Computed values

Q: What does r²SCAN-D4//ωB97X-D3(BJ) give for the product complex of the gas-phase protolysis Al(CH3CH(CH3)O)(CH3)2 + CH3OH → Al(CH3O)(CH3)2 + CH3CH(CH3)OH (spin-zero state) (remark: not checked against measurements)?
A: The enthalpy at 298 K relative to the separated reactants is -90.2 kJ/mol.

Q: What does RPBE//r²SCAN+rVV10 give for the reaction N-H* + Cu(acac)2 → N-Cu(acac)* + Hacac (first ligand exchange) on β-Si$_3$N$_4$(0001) surface with 6.0 NH$_2$/nm² and 6.0 NH/nm² (1.50 nm² surface cell) (remark: not checked against measurements)?
A: The adsorption energy before reaction (negative if bound) is 0.50 eV, the reaction energy (from the separated reactants to the separated products) is 1.22 eV, the reaction energy (from the separated reactants to the separated products, at the best site found) is 0.91 eV, the reaction energy (from the separated reactants to the adsorbed products, before desorption) is 1.55 eV and the desorption energy of the gaseous product is -0.33 eV.